{"compound": "GeTe", "system": "(11-20) thin film, approx. thickness 13 Å, Pb instead of the outermost Ge", "method": "SCAN", "ionization potential [eV]": 4.20}
{"compound": "In5P2As3(11-20) surface", "space_group": "R3m, rhombohedral", "system": "t_film = 6.5 Å", "method": "PBE+D3(BJ)", "ionization potential [eV]": 4.93}
{"compound": "MgSiO3(100) surface", "space_group": "C2/m, monoclinic", "system": "t_film = 20.7 Å", "method": "HSE06@PBE", "ionization potential [eV]": 7.93}
{"compound": "NaO3Cl(001) surface", "space_group": "P21/m, monoclinic", "system": "t_film = 18.7 Å", "method": "HSE06@PBE", "ionization potential [eV]": 7.85}
{"compound": "low quartz (SiO2)", "system": "(0001)-oriented surface, t_film = 9.1 Å", "method": "TPSS", "ionization potential [eV]": 8.40, "measured": "SiO2 (amorphous): ionisation energy 9.4 eV"}
{"compound": "Al2GaP3(11-20) surface", "space_group": "P3m1, trigonal", "system": "t_film = 5.8 Å", "method": "DFT (PBE)", "ionization potential [eV]": 5.58}
{"compound": "chalcopyrite CuGaSe2", "space_group": "I-42d", "system": "(110) surface, 8.0 Å film", "method": "DFT (PBEsol)", "ionization potential [eV]": 5.20}
{"compound": "CaMg2I6", "system": "neutral I vacancy (next to 3 Mg) in a sheet, 27-atom cell", "method": "DFT (PBEsol)", "ionization potential [eV]": 3.94}
{"compound": "ZnCdSe2(11-20) surface", "space_group": "R3m, rhombohedral", "system": "t_film = 4.2 Å", "method": "DFT (PBE)", "ionization potential [eV]": 5.82}
{"compound": "scheelite-type WPbO4(001) surface", "space_group": "I41/a, tetragonal", "system": "t_film = 11.9 Å", "method": "HSE06@PBE", "ionization potential [eV]": 7.87}
{"compound": "Sn2ZrPtS4Se4", "system": "neutral Sn-on-Se antisite (next to 1 Pt and 2 Sn) in a sheet, 36-atom cell", "method": "DFT (PBE)", "remark": "doubtful", "ionization potential [eV]": 5.86}
{"compound": "AlGaIn2Se6", "space_group": "Cm, monoclinic", "system": "free-standing 2D crystal, N = 2 layers", "method": "HSE06@PBE", "remark": "doubtful", "ionization potential [eV]": 5.79}